Bi2SnLa4Se (P2/m) by r²SCAN+rVV10 -> resistivity times mean free path along worst axis 129 ×10⁻¹⁶ Ω m²
In2Mg3F8 (C2/m) by DFT-HSE06 -> calculated band gap 3.41 eV
Ti2Ni9Rh (P4/mmm) by DFT-r2SCAN -> field gradient Vzz (Ti) -0.04 ×10²¹ V/m², field gradient's asymmetry (Ti) 0.00, quadrupole coupling size (Ti) 0.257 MHz, highest NQR line (Ti) 0.055 MHz, field gradient Vzz (Rh) -1.20 ×10²¹ V/m², field gradient's asymmetry (Rh) 0.00
Cu3PtLa2Ge4 (P-4m2) by DFT-r2SCAN -> resistivity times mean free path along worst axis 25.7 ×10⁻¹⁶ Ω m²
KSr2AcTe4 (P2/m) by r²SCAN+rVV10 -> band centre from the valence band top (filled shells, Te 5s) -9.76 eV, electrons per atom (filled shells, Te 5p) 5.1, band centre from the valence band top (filled shells, Te 5p) -1.36 eV
Ca2NiRhO6 (C2/m) by r²SCAN+U -> quadrupole coupling size (Ni) 0.801 MHz, highest NQR line (Ni) 0.409 MHz, field gradient Vzz (Rh) -1.75 ×10²¹ V/m², field gradient's asymmetry (Rh) 0.71
Eu2BaF8 (C2/m) by DFT-r2SCAN -> volume 14.7 Å³ per atom
BaK5H7 (Cmcm) by DFT-r2SCAN -> distance to the next valence band 0.00 eV
Ga2Pd6Ni (Fmmm) by DFT-r2SCAN -> log moment slope with log volume 1.65, hydrostatic bulk modulus 169 GPa
ZrY4N5 (I4/m) by DFT-r2SCAN -> absorption of a small sphere in water (400 to 700 nm) 4.8 μm²/μm³, absorption of a small sphere in water (700 to 1350 nm) 28 μm²/μm³
Pd2NiTe4 (C2/m) by DFT-r2SCAN -> energy of formation -0.28 eV per atom
PtPd2Sc (P4/mmm) by DFT-r2SCAN (remark: metallic, and in good metals electrons carry most of the heat) -> electronic thermal conductivity by Wiedemann Franz at 300 K 63 W/(m K), bulk over shear modulus 2.37, longitudinal sound speed 4.82 km/s, transverse sound speed 2.50 km/s, mean sound speed 2.80 km/s, Debye temperature 333 K, minimum lattice thermal conductivity 0.87 W/(m K)
CuSbP2O8 (P21/m) by DFT-HSE06 -> calculated least direct gap 1.04 eV, calculated band gap with spin-orbit coupling 0.99 eV
In10RhS10 (Pbam) by DFT-HSE06 -> calculated band gap 0.00 eV
Ba6Rh2Au (C2/m) by DFT-r2SCAN -> volume 44.4 Å³ per atom
VTaMgO6 (P42nm) by DFT-r2SCAN -> quadrupole coupling size (Ta) 421 MHz, highest NQR line (Ta) 87.7 MHz, field gradient Vzz (V) 1.61 ×10²¹ V/m², field gradient's asymmetry (V) 0.32, quadrupole coupling size (V) 2.02 MHz, highest NQR line (V) 0.429 MHz